Formula	Space group	Case	Functional	Result
LaH2Br	R-3m	-	HSE06+D3	volume per atom 18.7 A^3/atom
TiRhCu2Al8	P422	-	DFT (PBEsol)	formation energy per atom -0.24 eV/atom
CdZn3S2Se2	#6	-	HSE06 hybrid DFT	theoretical density 4.814 g/cm³; average nearest-neighbor distance 2.400 Å; length of lattice vector a 6.558 Å; cell parameter along the b axis 4.003 Å; c lattice constant 6.972 Å; β (conventional cell) 90.05 degrees
Cu2NiZrO4	#10	-	PET-OMat-S (machine-learned potential)	volume per atom 12.7 A^3/atom
orthorhombic WP2	-	(100) in-plane biaxial strain of +1%	r2SCAN meta-GGA	near-Fermi-level density of states (DOS, window half-width ≈ 0.2 eV) 0.162 states/eV per atom; energy difference ΔE with respect to the unstrained lattice 3.946 meV per atom; direction-averaged in-plane stress σ_ip (positive for tension) 4.247 GPa
ZrTi7C2N2	#44	-	PET-MAD-S 1.6 (machine-learned potential)	S-wave velocity of the polycrystalline material 4.166 km/s; Debye temperature Θ_D from the average sound velocity 586.8 K
Fr2PbCl4	#139	-	PET-MAD-S 1.6 (machine-learned potential)	shear modulus (VRH average) 10.25 GPa; VRH-averaged elastic modulus E 26.23 GPa; stiffness matrix element C11 50.48 GPa; stiffness matrix element C12 4.45 GPa; stiffness matrix element C13 8.36 GPa; stiffness matrix element C33 35.87 GPa
Sr2SF2	#164	-	DFT (PBEsol)	formation energy per atom -3.23 eV/atom